DFT results

amorphous InGaZnO_x (In/Ga/Zn molar ratio 1/2/1), O atom (bonded to 2 In and 1 Ga; 3.83 Å from the defect) at interstitial H (charge +1; as a hydroxyl; nearest metals Ga at 2.3 Å, Ga at 2.4 Å, In at 2.8 Å, Ga at 2.9 Å and In at 3.0 Å) by DFT (r2SCAN) (remark: not checked against measurements; a learned potential made the glass; includes a lasting rearrangement of the glass; without the cell's charged background, about 0.2 eV higher per unit of positive charge; with the core hole its sign may differ) → initial-state O 1s binding-energy shift (relative to its element's mean in the defect-free film) 0.28 eV, initial-state O 1s binding-energy shift (relative to the same atom without the defect) 0.45 eV
amorphous InGaZnO_x (In/Ga/Zn molar ratio 10/1/1), O atom (bonded to 3 In; 3.23 Å from the defect) at an O vacancy with one H 2.3 Å away (charge -1; as H on metal; the missing O was bonded to 3 In; the metals nearest to the vacant site are In at 1.5 Å, In at 1.9 Å, In at 2.3 Å, In at 3.1 Å and In at 3.5 Å) by DFT (r2SCAN) (remark: not checked against measurements; a learned potential made the glass; it may ionize in a larger cell; metals trap two of the electrons, and in HSE06 such forms are almost never as stable as charge +1; without the cell's charged background, about 0.2 eV higher per unit of positive charge; with the core hole its sign may differ) → initial-state O 1s binding-energy shift (relative to its element's mean in the defect-free film) -0.46 eV, initial-state O 1s binding-energy shift (relative to the same atom without the defect) 0.00 eV
amorphous In-Ga-Zn oxide (In:Ga:Zn = 1:1:2), O atom (bonded to 1 In, 1 Ga and 1 Zn; 3.42 Å from the defect) at an O vacancy holding two H (charge +2; as one H on metal and a hydroxyl; the missing O was bonded to 1 Ga and 2 Zn; nearest metals Ga at 1.9 Å, Zn at 2.0 Å, Zn at 2.5 Å, Ga at 3.3 Å and Zn at 3.4 Å) by DFT (r2SCAN) (remark: not checked against measurements; a learned potential made the glass; without the cell's charged background, about 0.2 eV higher per unit of positive charge; with the core hole its sign may differ) → initial-state O 1s binding-energy shift (relative to its element's mean in the defect-free film) 0.34 eV, initial-state O 1s binding-energy shift (relative to the same atom without the defect) 0.33 eV
a-InGaO (In:Ga = 1:5), O atom (bonded to 3 Ga; 3.15 Å from the defect) at interstitial H (charge +1; as a hydroxyl; nearest metals Ga at 2.4 Å, In at 2.6 Å, Ga at 2.7 Å, Ga at 2.9 Å and Ga at 3.0 Å) by DFT (r2SCAN) (remark: not checked against measurements; a learned potential made the glass; without the cell's charged background, about 0.2 eV higher per unit of positive charge; with the core hole its sign may differ) → initial-state O 1s binding-energy shift (relative to its element's mean in the defect-free film) 0.41 eV, initial-state O 1s binding-energy shift (relative to the same atom without the defect) 0.00 eV
amorphous In-Ga-Zn oxide (In:Ga:Zn = 1:3:6), O atom (bonded to 2 Ga and 1 Zn; 3.17 Å from the defect) at an O vacancy (charge +2; the missing O was bonded to 1 Ga and 3 Zn; nearest metals Zn at 2.0 Å, Zn at 2.1 Å, Zn at 2.1 Å, Ga at 2.5 Å and Zn at 3.2 Å) by DFT (r2SCAN) (remark: not checked against measurements; a learned potential made the glass; without the cell's charged background, about 0.2 eV higher per unit of positive charge; with the core hole its sign may differ) → initial-state O 1s binding-energy shift (relative to its element's mean in the defect-free film) 0.14 eV, initial-state O 1s binding-energy shift (relative to the same atom without the defect) 0.03 eV
amorphous Ga-Zn oxide (Ga:Zn = 2:1), O atom (bonded to 2 Ga and 1 Zn; 3.21 Å from the defect) at an O vacancy holding two H (charge 0; as two H on metals; the missing O was bonded to 2 Ga and 2 Zn; nearest metals Ga at 2.2 Å, Ga at 2.4 Å, Zn at 2.5 Å, Zn at 2.6 Å and Ga at 3.6 Å) by DFT (r2SCAN) (remark: not checked against measurements; a learned potential made the glass; with the core hole its sign may differ) → initial-state O 1s binding-energy shift (relative to its element's mean in the defect-free film) 0.17 eV, initial-state O 1s binding-energy shift (relative to the same atom without the defect) 0.39 eV
a-InZnO (In:Zn = 2:1), O atom (bonded to 2 In and 1 Zn; 3.26 Å from the defect) at an O vacancy with one H 2.5 Å away (charge -1; as H on metal; the missing O was bonded to 4 In; the metals nearest to the vacant site are In at 1.6 Å, In at 1.9 Å, In at 2.4 Å, In at 2.6 Å and Zn at 3.6 Å) by DFT (r2SCAN) (remark: not checked against measurements; a learned potential made the glass; it may ionize in a larger cell; metals trap two of the electrons, and in HSE06 such forms are almost never as stable as charge +1; without the cell's charged background, about 0.2 eV higher per unit of positive charge; with the core hole its sign may differ) → initial-state O 1s binding-energy shift (relative to its element's mean in the defect-free film) 0.30 eV, initial-state O 1s binding-energy shift (relative to the same atom without the defect) 0.27 eV
amorphous InGaZnO_x (In/Ga/Zn molar ratio 1/4/1), O atom (bonded to 3 Ga; 1.65 Å from the defect) at an O vacancy (charge +2; the missing O was bonded to 2 Ga and 1 Zn; nearest metals Ga at 1.6 Å, Ga at 2.4 Å, Zn at 2.7 Å, Ga at 3.0 Å and Ga at 3.5 Å) by DFT (r2SCAN) (remark: not checked against measurements; a learned potential made the glass; includes a lasting rearrangement of the glass; without the cell's charged background, about 0.2 eV higher per unit of positive charge; with the core hole its sign may differ) → initial-state O 1s binding-energy shift (relative to its element's mean in the defect-free film) 0.35 eV, initial-state O 1s binding-energy shift (relative to the same atom without the defect) 0.53 eV
a-GaZnO (Ga:Zn = 1:2), O atom (neighbours Ga at 1.83 Å (which has 4 O), Zn at 2.03 Å (4 O), Zn at 2.03 Å (4 O), Zn at 2.11 Å (5 O)), pristine, quenched model 3 by DFT (r2SCAN) (remark: not checked against measurements; a learned potential made the glass) → initial-state O 1s binding-energy shift (relative to its element's mean in the defect-free film) 0.36 eV
a-GaZnO (Ga:Zn = 1:1), O atom (bonded to 4 Zn; 2.67 Å from the defect) at interstitial H (charge -1; as H on metal; nearest metals Ga at 1.5 Å, Zn at 2.1 Å, Ga at 2.7 Å, Zn at 2.9 Å and Ga at 3.1 Å) by DFT (r2SCAN) (remark: not checked against measurements; a learned potential made the glass; usually not the lowest form at this charge; includes a lasting rearrangement of the glass; without the cell's charged background, about 0.2 eV higher per unit of positive charge; with the core hole its sign may differ) → initial-state O 1s binding-energy shift (relative to its element's mean in the defect-free film) -0.12 eV, initial-state O 1s binding-energy shift (relative to the same atom without the defect) 0.16 eV
amorphous InGaZnO_x (In/Ga/Zn molar ratio 2/3/1), O atom (bonded to 1 In, 1 Ga and 2 Zn; 3.04 Å from the defect) at an O vacancy (charge 0; the missing O was bonded to 3 In; nearest metals In at 1.8 Å, In at 2.0 Å, In at 2.5 Å, Zn at 3.4 Å and Ga at 3.5 Å) by DFT (r2SCAN) (remark: not checked against measurements; a learned potential made the glass; with the core hole its sign may differ) → initial-state O 1s binding-energy shift (relative to its element's mean in the defect-free film) 0.33 eV, initial-state O 1s binding-energy shift (relative to the same atom without the defect) 0.23 eV
amorphous InGaZnO_x (In/Ga/Zn molar ratio 2/1/3), O atom (bonded to 2 In, 1 Ga and 1 Zn; 3.06 Å from the defect) at interstitial H (charge -1; as H on metal; nearest metals In at 1.9 Å, In at 2.0 Å, In at 3.0 Å, Zn at 3.5 Å and Zn at 3.6 Å) by DFT (r2SCAN) (remark: not checked against measurements; a learned potential made the glass; usually not the lowest form at this charge; includes a lasting rearrangement of the glass; without the cell's charged background, about 0.2 eV higher per unit of positive charge; with the core hole its sign may differ) → initial-state O 1s binding-energy shift (relative to its element's mean in the defect-free film) 0.37 eV, initial-state O 1s binding-energy shift (relative to the same atom without the defect) 0.13 eV
a-InGaO (In:Ga = 2:1), O atom (bonded to 3 In; 3.96 Å from the defect) at an O vacancy (charge 0; the missing O was bonded to 1 In and 2 Ga; nearest metals Ga at 1.7 Å, Ga at 2.0 Å, In at 2.4 Å, In at 2.9 Å and Ga at 3.7 Å) by DFT (r2SCAN) (remark: not checked against measurements; a learned potential made the glass; it may ionize in a larger cell; with the core hole its sign may differ) → initial-state O 1s binding-energy shift (relative to its element's mean in the defect-free film) 0.17 eV, initial-state O 1s binding-energy shift (relative to the same atom without the defect) -0.01 eV
a-InZnO (In:Zn = 5:1), O atom (bonded to 3 In and 1 Zn; 3.63 Å from the defect) at an O vacancy (charge 0; the missing O was bonded to 2 In and 2 Zn; nearest metals In at 1.6 Å, Zn at 1.9 Å, In at 2.2 Å, Zn at 2.7 Å and In at 3.8 Å) by DFT (r2SCAN) (remark: not checked against measurements; a learned potential made the glass; it may ionize in a larger cell; with the core hole its sign may differ) → initial-state O 1s binding-energy shift (relative to its element's mean in the defect-free film) 0.09 eV, initial-state O 1s binding-energy shift (relative to the same atom without the defect) 0.06 eV
amorphous InGaZnO4 of low density (5.24 g/cm³), O atom (bonded to 2 In and 1 Zn; 3.13 Å from the defect) at an O vacancy with one H 4.2 Å away (charge -1; as H on metal; the missing O was bonded to 2 In and 1 Zn; the metals nearest to the vacant site are In at 1.6 Å, In at 1.8 Å, Zn at 2.2 Å, Zn at 2.6 Å and In at 3.4 Å) by DFT (r2SCAN) (remark: not checked against measurements; a learned potential made the glass; metals trap two of the electrons, and in HSE06 such forms are almost never as stable as charge +1; without the cell's charged background, about 0.2 eV higher per unit of positive charge; with the core hole its sign may differ) → initial-state O 1s binding-energy shift (relative to its element's mean in the defect-free film) -0.30 eV, initial-state O 1s binding-energy shift (relative to the same atom without the defect) 0.20 eV
amorphous Ga-Zn oxide (Ga:Zn = 5:1), O atom (bonded to 2 Ga; 3.72 Å from the defect) at an O vacancy with one H 4.0 Å away (charge +1; as H on metal; the missing O was bonded to 3 Ga; the metals nearest to the vacant site are Ga at 1.7 Å, Ga at 2.1 Å, Ga at 2.4 Å, Ga at 3.0 Å and Ga at 3.4 Å) by DFT (r2SCAN) (remark: not checked against measurements; a learned potential made the glass; includes a lasting rearrangement of the glass; without the cell's charged background, about 0.2 eV higher per unit of positive charge; with the core hole its sign may differ) → initial-state O 1s binding-energy shift (relative to its element's mean in the defect-free film) -0.57 eV, initial-state O 1s binding-energy shift (relative to the same atom without the defect) 0.01 eV
amorphous InGaZnO_x (In/Ga/Zn molar ratio 3/2/1), O atom (bonded to 1 In and 3 Ga; to 1 In and 2 Ga without the defect; 3.87 Å from the defect) at interstitial H (charge -1; as H on metal; nearest metals In at 1.8 Å, Ga at 2.0 Å, Zn at 2.0 Å, Ga at 2.8 Å and Ga at 3.1 Å) by DFT (r2SCAN) (remark: not checked against measurements; a learned potential made the glass; usually not the lowest form at this charge; without the cell's charged background, about 0.2 eV higher per unit of positive charge; with the core hole its sign may differ) → initial-state O 1s binding-energy shift (relative to its element's mean in the defect-free film) 0.68 eV, initial-state O 1s binding-energy shift (relative to the same atom without the defect) 0.55 eV
amorphous In-Ga oxide (In:Ga = 3:1), O atom (bonded to 3 Ga; to 4 Ga without the defect; 3.56 Å from the defect) at interstitial H (charge +1; as a hydroxyl; nearest metals Ga at 2.4 Å, In at 2.6 Å, In at 2.7 Å, In at 2.8 Å and In at 3.1 Å) by DFT (r2SCAN) (remark: not checked against measurements; a learned potential made the glass; without the cell's charged background, about 0.2 eV higher per unit of positive charge; with the core hole its sign may differ) → initial-state O 1s binding-energy shift (relative to its element's mean in the defect-free film) 0.40 eV, initial-state O 1s binding-energy shift (relative to the same atom without the defect) 0.21 eV
amorphous InGaZnO_x (In/Ga/Zn molar ratio 1/1/4), O atom (bonded to 4 Zn; 3.29 Å from the defect) at an O vacancy holding one H (charge +1; as H on metal; the missing O was bonded to 1 In and 2 Zn; nearest metals Zn at 1.7 Å, Zn at 1.7 Å, Zn at 2.8 Å, In at 3.0 Å and In at 3.3 Å) by DFT (r2SCAN) (remark: not checked against measurements; a learned potential made the glass; includes a lasting rearrangement of the glass; without the cell's charged background, about 0.2 eV higher per unit of positive charge; with the core hole its sign may differ) → initial-state O 1s binding-energy shift (relative to its element's mean in the defect-free film) -0.54 eV, initial-state O 1s binding-energy shift (relative to the same atom without the defect) -0.18 eV
amorphous InGaZnO_x (In/Ga/Zn molar ratio 1/3/2), O atom (bonded to 2 In, 1 Ga and 1 Zn; 2.93 Å from the defect) at an O vacancy (charge 0; the missing O was bonded to 2 In, 1 Ga and 1 Zn; nearest metals In at 1.8 Å, Zn at 1.9 Å, In at 2.3 Å, Zn at 3.2 Å and Ga at 3.2 Å) by DFT (r2SCAN) (remark: not checked against measurements; a learned potential made the glass; includes a lasting rearrangement of the glass; with the core hole its sign may differ) → initial-state O 1s binding-energy shift (relative to its element's mean in the defect-free film) 0.11 eV, initial-state O 1s binding-energy shift (relative to the same atom without the defect) 0.34 eV
amorphous In2O3, O atom (bonded to 3 In; 2.56 Å from the defect) at an O vacancy holding two H (charge 0; as two H on metals; the missing O was bonded to 4 In; nearest metals In at 2.1 Å, In at 2.2 Å, In at 2.4 Å, In at 2.9 Å and In at 3.9 Å) by DFT (r2SCAN) (remark: not checked against measurements; a learned potential made the glass; with the core hole its sign may differ) → initial-state O 1s binding-energy shift (relative to its element's mean in the defect-free film) -0.15 eV, initial-state O 1s binding-energy shift (relative to the same atom without the defect) -0.14 eV
amorphous InGaZnO_x (In/Ga/Zn molar ratio 2/1/2), O atom (bonded to 2 In and 1 Zn; 3.02 Å from the defect) at interstitial H (charge -1; as H on metal; nearest metals Zn at 1.6 Å, Ga at 2.9 Å, In at 3.0 Å, Zn at 3.0 Å and In at 3.5 Å) by DFT (r2SCAN) (remark: not checked against measurements; a learned potential made the glass; usually not the lowest form at this charge; without the cell's charged background, about 0.2 eV higher per unit of positive charge; with the core hole its sign may differ) → initial-state O 1s binding-energy shift (relative to its element's mean in the defect-free film) -0.56 eV, initial-state O 1s binding-energy shift (relative to the same atom without the defect) -0.09 eV
amorphous In-Ga-Zn oxide (In:Ga:Zn = 5:1:6), O atom (bonded to 1 In, 1 Ga and 1 Zn; 3.05 Å from the defect) at an O vacancy (charge 0; the missing O was bonded to 2 In and 1 Ga; nearest metals In at 1.6 Å, Ga at 1.7 Å, In at 2.4 Å, Zn at 3.3 Å and In at 3.6 Å) by DFT (r2SCAN) (remark: not checked against measurements; a learned potential made the glass; it may ionize in a larger cell; with the core hole its sign may differ) → initial-state O 1s binding-energy shift (relative to its element's mean in the defect-free film) -0.17 eV, initial-state O 1s binding-energy shift (relative to the same atom without the defect) 0.07 eV
a-InGaO (In:Ga = 1:1), O atom (bonded to 1 In and 2 Ga; 3.28 Å from the defect) at interstitial H (charge -1; as a hydroxyl; nearest metals Ga at 2.3 Å, Ga at 2.6 Å, In at 2.6 Å, In at 2.9 Å and Ga at 3.1 Å) by DFT (r2SCAN) (remark: not checked against measurements; a learned potential made the glass; metals trap two of the electrons, and in HSE06 such forms are almost never as stable as charge +1; includes a lasting rearrangement of the glass; without the cell's charged background, about 0.2 eV higher per unit of positive charge; with the core hole its sign may differ) → initial-state O 1s binding-energy shift (relative to its element's mean in the defect-free film) 0.68 eV, initial-state O 1s binding-energy shift (relative to the same atom without the defect) 0.02 eV